Simulation summary

the aqueous reaction HF + Si(OH)2(OSiH3)(CH2NH2) → SiF(OH)2(CH2NH2) + SiH3(OH), undissociated molecules at 1 mol/L in pure water, no explicit solvent by ωB97M-V/SMD//B3LYP-D4 (remark: checked against only a few measurements; the continuum hydrates HF too weakly) → ΔG_rxn at 25 °C -39.9 kJ/mol, ΔE_rxn (electronic) -32.8 kJ/mol
the aqueous reaction HF + SiCl(OH)2(NHSiH3) → SiH3(NH2) + SiFCl(OH)2, undissociated molecules at 1 mol/L in pure water, no explicit solvent by r²SCAN-D4/SMD//B3LYP-D4 (remark: checked against only a few measurements; the continuum hydrates HF too weakly) → ΔG_rxn at 25 °C -66.9 kJ/mol
aqueous reaction with reactants H₂O and Si(OH)₃(OBF₂) and products BF₂(OH) and Si(OH)₄, undissociated molecules at 1 mol/L in pure water, no explicit solvent by PBE0-D3(BJ)/SMD//B3LYP-D4 (remark: checked against only a few measurements) → ΔG_rxn at 25 °C -16.2 kJ/mol
Si(OH)(NH₂)₂(NHSiH₃) + H₃PO₄ reaction leading to SiH₃(NH₂) + Si(OH)(NH₂)₂(OP(O)(OH)₂) in an aqueous medium, undissociated molecules at 1 mol/L in pure water, no explicit solvent by DLPNO-CCSD(T)/CBS//B3LYP-D4 plus ωB97M-V/SMD solvation (remark: checked against only a few measurements) → ΔG_rxn at 25 °C -62.4 kJ/mol
aqueous reaction H3PO4 + [Al(OH)3(NH2)]⁻ → NH3 + [P(O)(OH)2(OAl(OH)3)]⁻, undissociated molecules at 1 mol/L in pure water, no explicit solvent by ωB97M-V/SMD//B3LYP-D4 (remark: checked against only a few measurements) → ΔG_rxn at 25 °C -130.3 kJ/mol, ΔE_rxn (electronic) -144.8 kJ/mol
aqueous reaction with reactants H₂O and GeF₃(SnH₃) and products GeF₃(OH) and SnH₄, undissociated molecules at 1 mol/L in pure water, no explicit solvent by r²SCAN-D4/SMD//B3LYP-D4 (remark: checked against only a few measurements) → ΔG_rxn at 25 °C 43.6 kJ/mol
the aqueous reaction H2SO4 + Ge(OH)3(OGe(OH)3) → S(O)2(OH)(OGe(OH)3) + Ge(OH)4, undissociated molecules at 1 mol/L in pure water, no explicit solvent by PBE0-D3(BJ)/SMD//B3LYP-D4 (remark: checked against only a few measurements) → ΔG_rxn at 25 °C -1.5 kJ/mol
aqueous reaction with reactants NH₂OH and SiH(OSiH₃)₃ and products Si(ONH₂)(OSiH₃)₃ and H₂, undissociated molecules at 1 mol/L in pure water, no explicit solvent by r²SCAN-D4/SMD//B3LYP-D4 (remark: checked against only a few measurements) → ΔG_rxn at 25 °C -80.2 kJ/mol
aqueous reaction with reactants Br₂ and GaCl₂(SbH₂)(H₂O) and products SbH₂Br and GaBrCl₂(H₂O), undissociated molecules at 1 mol/L in pure water, no explicit solvent by PBE0-D3(BJ)/SMD//B3LYP-D4 (remark: checked against only a few measurements) → ΔG_rxn at 25 °C -235.3 kJ/mol
aqueous reaction with reactants H₂O and Ge(SiH₃)₃(OSiH₃) and products Ge(OH)(SiH₃)₂(OSiH₃) and SiH₄, undissociated molecules at 1 mol/L in pure water, no explicit solvent by PBE0-D3(BJ)/SMD//B3LYP-D4 (remark: checked against only a few measurements) → ΔG_rxn at 25 °C -7.5 kJ/mol
aqueous reaction with reactants H₃PO₄ and Ge(OH)₃(OGeF₃) and products P(O)(OH)₂(OGeF₃) and Ge(OH)₄, undissociated molecules at 1 mol/L in pure water, no explicit solvent by ωB97M-V/SMD//B3LYP-D4 (remark: checked against only a few measurements) → ΔG_rxn at 25 °C 15.2 kJ/mol, ΔE_rxn (electronic) 18.3 kJ/mol
the aqueous reaction HF + Ga(OH)2(OGaF(OH)(H2O))(H2O) → GaF2(OH)(H2O) + Ga(OH)3(H2O), undissociated molecules at 1 mol/L in pure water, no explicit solvent by PBE0-D3(BJ)/SMD//B3LYP-D4 (remark: checked against only a few measurements; the continuum hydrates HF too weakly) → ΔG_rxn at 25 °C 5.8 kJ/mol